Within r2SCAN, WPd3Pt4 in I4/mmm is found to have a W 5d orbital occupancy per atom of 4.7, a centre of gravity of the occupied W 5d states with respect to the Fermi energy of -4.14 eV, a Pd 4d orbital occupancy per atom of 9.3, a centre of gravity of the occupied Pd 4d states with respect to the Fermi energy of -2.96 eV, a Pt 5d orbital occupancy per atom of 8.9 and a centre of gravity of the occupied Pt 5d states with respect to the Fermi energy of -3.70 eV.
Within r2SCAN, Ba2PdPt4As3 in P-4m2 is found to have a reflectivity for light of wavelength 450 nm of 44 %, a reflectivity for light of wavelength 550 nm of 48 %, a reflectivity for light of wavelength 633 nm of 43 % and a reflectivity for light of wavelength 650 nm of 44 %.
Within r2SCAN+rVV10, BiVTi in I4/mmm is found to have a magnitude of e²qQ/h at the V site of 2.50 MHz, a highest-frequency V NQR line of 0.536 MHz, a V_zz(Bi) of -29.2 ×10²¹ V/m², an electric field gradient asymmetry η at the bismuth nucleus of 0.00, a magnitude of e²qQ/h at the Bi site of 298 MHz and a highest-frequency Bi NQR line of 49.7 MHz.
VW5Mo6 in Immm was studied in r2SCAN, where its unscreened plasma frequency equals 6.68 eV, its Fermi-surface rms average of v_F equals 7.75 ×10⁵ m/s, its figure of merit ρ_0λ equals 9.18 ×10⁻¹⁶ Ω m², its minimum plasma frequency equals 6.61 eV, its maximum plasma energy ħω_p equals 6.74 eV and its ρ_0λ along the best axis equals 9.05 ×10⁻¹⁶ Ω m².
Ga₇Sc in Fm3̄m was studied in r2SCAN, where its CIELAB lightness L* equals 92, its a* (CIELAB colour) equals 2, its CIELAB b* equals 1 and its colour coordinate C* (CIELAB) equals 2.
ThNBr in P4/nmm was studied in r2SCAN+rVV10, where its m*_DOS (electrons) equals 0.72 m0, its effective density of states at the conduction band edge at 300 K equals 1.5e+19 per cm³, its gap to the next-higher conduction band equals 0.89 eV, its m_h* equals 1.2 m0, its m*_DOS,h equals 6.0 m0 and its valence band effective density of states N_v at 300 K equals 3.7e+20 per cm³.
Co3NiN in Pm-3m was studied in r2SCAN, where its normalized volume derivative of the magnetic moment, (V/M)(dM/dV) equals 0.64 and its bulk modulus of elasticity equals 215 GPa.
Within r2SCAN+rVV10, HgFrPo in Immm is found to have an E_f of -0.6 eV atom⁻¹.
Within r2SCAN, ZnIrNiY₂ in Imm2 is found to have an average interband contribution to Im(ε) in the 800–2500 nm range of 35.
Within r2SCAN, Ga₂RuLa₂ in C2/m (remark: metallic, and in good metals electrons carry most of the heat) is found to have a B/G of 2.51, a longitudinal sound velocity v_L of 3.72 km s⁻¹, a transverse sound velocity of 1.90 km s⁻¹, a mean sound speed of 2.13 km s⁻¹, a Θ_D of 222 K and a minimum phonon thermal conductivity of 0.51 W/m-K.
Within r2SCAN, the 119Sn Mössbauer spectrum of Au8Sn2Bi in C2/m is found to have a Sn isomer shift δ (vs. CaSnO₃ or SnO₂) of 2.24 mm/s, a nuclear quadrupole splitting of Sn of 0.54 mm/s, a V_zz(Sn) of -5.89 ×10²¹ V/m² and an electric field gradient asymmetry η at the tin nucleus of 0.86.
Within r2SCAN+rVV10, C24H31KN4O16 in P-1 is found to have a mean net atomic charge of K from Bader analysis of 0.90 e, a mean net atomic charge of C from Bader analysis of 0.37 e, a mean net atomic charge of O from Bader analysis of -0.83 e, a mean net atomic charge of N from Bader analysis of 0.33 e and a mean net atomic charge of H from Bader analysis of 0.07 e.
Within r2SCAN, Fe₆CaGe₆ in Immm is found to have a volume of 14 Å³/atom.
Within r2SCAN, Au₂AgCu₂Pd₂ in C2/m is found to have a Pd 4d orbital occupancy per atom of 9.5, a centre of gravity of the occupied Pd 4d states with respect to the Fermi energy of -2.35 eV, a Cu 3d orbital occupancy per atom of 9.8, a centre of gravity of the occupied Cu 3d states with respect to the Fermi energy of -2.34 eV, an Ag 4d orbital occupancy per atom of 9.8 and a centre of gravity of the occupied Ag 4d states with respect to the Fermi energy of -4.58 eV.
Within r2SCAN+rVV10, CrSm₈Te₁₃Cl in Cmc2₁ is found to have a ρλ figure of merit along the worst transport axis of 819 ×10⁻¹⁶ Ω m² and a charge-current spin polarization P_j of -12 %.
MnCaI₄ in C2/m was studied in r2SCAN+U+rVV10, where its volume equals 37 Å³/atom.
Within r2SCAN shifted to the HSE06 gap, 3R-CuYO₂ is found to have a static refractive index n(0) of 2.05, a high-frequency relative permittivity of 4.21, a refractive index n (λ = 589 nm) of 2.13, a long-wavelength Δn of 0.143, a birefringence value (Δn) at λ = 589 nm of 0.183 and an Abbe coefficient of 17.
NbSnTiO₆ in P3̄1c was studied in r2SCAN+U, where its unscreened plasma frequency equals 2.65 eV, its Fermi-surface rms average of v_F equals 3.89 ×10⁵ m/s, its figure of merit ρ_0λ equals 27.8 ×10⁻¹⁶ Ω m², its minimum plasma frequency equals 2.45 eV, its maximum plasma energy ħω_p equals 2.75 eV and its ρ_0λ along the best axis equals 25.0 ×10⁻¹⁶ Ω m².
Zn₆NiCo in I4/mmm was studied in r2SCAN, where its magnitude of e²qQ/h at the Ni site equals 6.76 MHz and its highest-frequency Ni NQR line equals 3.39 MHz.
AmRbS₂ in R3̄m was studied in r2SCAN+rVV10, where its absolute value of the spin moment μ_S at the Am site (SOC included) equals 5.67 μB and its spin contribution to the total magnetic moment with SOC equals 5.84 μB per formula unit.
Within HSE06, AuEuCaN in Cmcm is found to have a calculated energy gap of 0.0 eV.
C₁₅H₁₈Cl₂O in C2 was studied in r2SCAN+rVV10, where its Cl 3p orbital occupancy per atom equals 5.1 and its Cl 3p-band center vs. VBM (occupied states) equals -3.34 eV.
Within r2SCAN, Ga₄CoY₂Ge₂ in I4/mmm is found to have an Y 4d orbital occupancy per atom of 2.3, a centre of gravity of the occupied Y 4d states with respect to the Fermi energy of -2.76 eV, a Co 3d orbital occupancy per atom of 8.0, a centre of gravity of the occupied Co 3d states with respect to the Fermi energy of -1.88 eV, a Ga 4s orbital occupancy per atom of 1.1 and a centre of gravity of the occupied Ga 4s states with respect to the Fermi energy of -6.93 eV.
InMnKF₆ in P3̄1c was studied in r2SCAN+U, where its ab-plane effective electron mass equals 0.60 m0 and its electron effective mass along the c axis equals 0.75 m0.